First-principles data

AgZnInTe2Se (P1)
functional: r2SCAN
electron band mass: 0.08 m_e

potassium silver cadmium sulfide KAgCdS2 (P2/c, #13)
functional: mTASK
electron band mass: 0.72 m_e

AsMgPSi (I2_12_12_1, #24)
functional: PBEsol
electron band mass: 0.34 m_e

lithium calcium thorium telluride Li2CaThTe4 (P2/m, #10)
functional: r2SCAN
electron band mass: 0.56 m_e

ScVO4 (Cmcm)
functional: r2SCAN
electron band mass: 1.15 m_e

Ba6ZrSe5O3 (Fmm2)
functional: LDA
electron band mass: 0.36 m_e

ZnSiN2 (zinc silicon nitride) (R3m, #160)
functional: r2SCAN
electron band mass: 0.25 m_e

francium rubidium silver telluride FrRbAg2Te2 (P-3m1, #164)
functional: PBEsol
electron band mass: 0.06 m_e

MgSSe2TeZn3 (Pmm2, #25)
functional: GLLB-SC
electron band mass: 0.16 m_e

Cd2S5SeZn4 (R3m, #160)
functional: TASK
electron band mass: 0.22 m_e

rubidium sodium telluride RbNaTe (P4/nmm, #129)
functional: PBEsol
electron band mass: 0.21 m_e

lanthanum scandium indium nitride LaSc2In3N6 (P3m1, #156)
functional: PBEsol
electron band mass: 0.59 m_e

CdHgSb4S8 (C2/m)
functional: HSE06+D3(BJ)
electron band mass: 0.29 m_e

CsF8P2Rb (C2, #5)
functional: PBEsol
electron band mass: 1.48 m_e

wolframite-type gallium tantalate
functional: r2SCAN+D3(BJ)
electron band mass: 0.92 m_e

AgAuHfLi2S4 (I222, #23)
functional: PBEsol
electron band mass: 0.33 m_e

magnesium zinc selenide MgZnSe2 (Pna2_1, #33)
functional: r2SCAN
electron band mass: 0.18 m_e

Bi2GaInMg4N8 (Pm, #6)
functional: mBEEF
electron band mass: 0.13 m_e

SbSO3F (P21/m)
functional: PBEsol
electron band mass: 0.92 m_e

Sr2PdH4 (I4/mmm)
functional: r2SCAN
electron band mass: 0.44 m_e

HfZrRh2Sb2 (R3m)
functional: rMGGAC
electron band mass: 1.52 m_e

AgCdVSO3 (P1)
functional: TASK
electron band mass: 1.84 m_e

In2S2SnTe3 (P1, #1)
functional: PBEsol
remark: doubtful
electron band mass: 0.18 m_e

rock-salt cesium fluoride, ε = +1.6% along [001], all other strain components zero
functional: r2SCAN
electron band mass: 0.42 m_e